Computed values

Formula; Symmetry; System; Theory; Remark; Result
tetragonal ordered Mg0.25Cd0.25Zn0.5S; I-42m; -; DFT-r2SCAN; -; mean atomic volume 21.7 Å3/atom
orthorhombic Sn2PtPd; Pmn21; -; DFT (LDA); doubtful: it includes the strain energy of another functional's geometry; formation energy per atom -0.58 eV/atom
orthorhombic Zn4YBa; Immm; at the lattice parameters of CaYZn4; DFT-HSE06; without LO-TO splitting; top zone-centre optical mode 190 cm-1
Sn7Ge3Pb2; P3m1; -; DFT-PBEsol; -; mean atomic volume 32.8 Å3/atom
orthorhombic AlTa3Zr2; Cmmm; -; DFT-PBEsol; -; formation energy per atom 0.00 eV/atom
Ti2N2O; C2/m; -; DFT-HSE06; -; calculated band gap 1.54 eV
orthorhombic HgPt2La2; Immm; at the lattice parameters of La2Pt2Zn; DFT-r2SCAN; without LO-TO splitting; top zone-centre optical mode 163 cm-1
orthorhombic AuPd2; Immm; -; DFT-r2SCAN; -; mean atomic volume 15.8 Å3/atom
rhombohedral ordered In0.5Ga0.5S; R3m; -; r2SCAN+D3(BJ); -; directional harmonic mean hole mass ⟨1/m_h*⟩⁻¹ 0.497 m_0
hexagonal In3V4; P6/mmm; -; DFT-HSE06; "not the ground state; doubtful"; mean atomic volume 17.4 Å3/atom
In3Al2As5; R3m; at 1 GPa; DFT-HSE06; -; lowest q = 0 optical phonon frequency ν_opt (minus sign if imaginary) 35.86 cm-1
Ni2ZnGe; P4/mmm; -; DFT-HSE06; -; "DOS within ~0.2 eV of E_F 0.301 states/eV per atom; mean Fermi velocity ⟨v_F⟩ 8.373 10⁵ m/s"